First-principles data

* Ga$_{8}$Se$_{3}$S$_{5}$ (Cm, monoclinic): PET-OMat-S+D3(BJ) (machine-learned potential) bulk modulus 34 GPa
* LaInZnTe3 (#11): PET-MAD-S 1.6 (machine-learned potential) lowest optical phonon at the zone centre (negative if imaginary) 23.72 cm⁻¹
* Fe5Ni (P-1): DFT-r2SCAN magnetic moment 2.4 μB per atom
* CdHgAsBr (Pmma, orthorhombic): SG4 (remark: doubtful: it includes the strain energy of another functional's geometry) formation energy -0.3 eV per atom
* Fe$_{4}$Ni (R$\bar{3}$m, rhombohedral): MACE-MPA-0 (machine-learned potential) elastic constant C11 197.5 GPa, elastic constant C12 80.02 GPa, elastic constant C13 56.06 GPa, elastic constant C33 250.1 GPa, elastic constant C44 25.93 GPa
* InAl3PAs3 (Pmm2), Zn substituting for In, 1 in 4: r2SCAN+rVV10 (remark: doubtful: the moment doesn't fit the electron count, so bands are partly filled on this k-mesh) calculated widest gap near the Fermi level 1.402 eV, calculated gap between filled and empty levels 0.000 eV
* La$_{3}$Y$_{3}$ScSe$_{8}$ (R$\bar{3}$m, rhombohedral), neutral yttrium antisite on the lanthanum site, 30-atom cell: DFT-r2SCAN mean outward shift of the defect site's first shell of neighbours -0.095 Å, largest shift of a host atom 0.099 Å
* Sr$_{3}$Al$_{2}$SnGe (Imm2, orthorhombic), neutral germanium antisite on the aluminum site (next to 1 Al and 2 Ge), 35-atom cell: r2SCAN+rVV10 density of states within about 0.4 eV of the Fermi level 0.308 states/eV per atom
* Ba$_{3}$MnSn$_{2}$O$_{9}$ (P$\bar{3}$m1, trigonal), neutral manganese antisite on the tin site, 30-atom cell: r2SCAN+rVV10 calculated widest gap near the Fermi level 0.320 eV, calculated gap between filled and empty levels 0.320 eV
* GaAl5As2Sb4 (P3m1), neutral As vacancy (site 2 of 2), 48-atom cell: Hartree-Fock (remark: doubtful) net spin moment of the cell 0.500 μB, largest spin moment on one atom 0.073 μB
* Y$_{3}$Sc$_{2}$InN$_{6}$ (C2, monoclinic): DFT-HSE06 calculated widest gap near the Fermi level 1.780 eV, calculated gap between filled and empty levels 1.780 eV
* AgBC$_{4}$N$_{4}$ (silver tetracyanoborate) (P$\bar{4}$3m, cubic): DFT-HSE06 onset of strong absorption (10 per μm) 6.120 eV, reflectance at 589 nm 4.649 %, refractive index at 589 nm 1.550, extinction coefficient at 589 nm 0.000, refractive index at 193 nm 1.887, extinction coefficient at 193 nm 0.464
* CsRbO$_{2}$Cl (Cm, monoclinic): MACE-MPA-0 (machine-learned potential) lowest optical phonon at the zone centre (negative if imaginary) 46.46 cm⁻¹
* α-lithium oxide(311) surface, 13.8 Å film: HISS electron affinity 1.1 eV
* Ta$_{2}$Sn$_{4}$Pt$_{2}$PSe$_{15}$ (P3m1, trigonal), far pair: HISS (remark: doubtful: it includes the strain energy of another functional's geometry) interaction energy of the pair (negative for attraction) 0.254 eV
* Ag2Al3 (R-3m), (10-11) surface, 7.6 Å film: r2SCAN+D4 (remark: doubtful: it includes the strain energy of another functional's geometry) surface energy 1.2 J/m²
* Ba2AgO3 (Immm), Pb substituting for Ag, 20% Pb: HISS (remark: doubtful: the cell isn't fully relaxed) density of states within about 0.4 eV of the Fermi level 0.000 states/eV per atom
* Li$_{3}$BrI$_{2}$ (Imm2, orthorhombic): PET-MAD-S 1.6 (machine-learned potential) bulk modulus 17 GPa
* Pt$_{5}$Zn (P4/mmm, tetragonal): DFT-HSE06 density of states within about 0.2 eV of the Fermi level 0.957 states/eV per atom
* Sc2RuAgC (P4/mmm), Si substituting for C, 1 in 6: r2SCAN+rVV10 density of states within about 0.4 eV of the Fermi level 0.519 states/eV per atom
* Y2CoNiB2N2 (P-4m2), neutral Y vacancy, 32-atom cell: PBEsol+DMFT largest lasting moment of a d shell in the paramagnet 0.069 μB, largest instantaneous moment of a d shell 1.424 μB
* RhPdAgIn(110) surface (F$\bar{4}$3m, cubic), 4.5 Å film: DFT-PBEsol surface energy 1.4 J/m²
* BaN$_{3}$Cl (P2$_{1}$/m, monoclinic): DFT-HSE06 shortest distance between two atoms 1.157 Å
* KIO$_{3}$ (potassium iodate) (R3, rhombohedral), sulfur replacing oxygen (site 2 of 4), 1 in 24: DFT-r2SCAN calculated widest gap near the Fermi level 3.033 eV, calculated gap between filled and empty levels 3.033 eV; vs lab value: undoped KIO3 (P1): optical gap = 4.02 eV (single crystal, 298 K, optical absorption edge)